Simulation summary

PBEsol ΔSCF on HSE06 geometries gives an O atom (bonded to 2 Si at 1.62 to 1.64 Å with an angle of 134°; 6.0 Å into the amorphous SiO2 from the interface at the C face (000-1) of 4H-SiC) in a stack of nitrogen-containing SiO2 on the ±(0001) surfaces of 4H-SiC (remark: atoms' shifts narrowly missed their lab check; one small model of the interface) an O 1s CLS vs. mean BE inside a-SiO2 of 0.13 eV, an O 1s binding-energy shift in the initial-state approximation, referenced to the mean line inside the amorphous SiO2 layer of 0.07 eV and a final-state screening component of the O 1s XPS shift from the mean line in the bulk-like region of the amorphous SiO2 of 0.06 eV.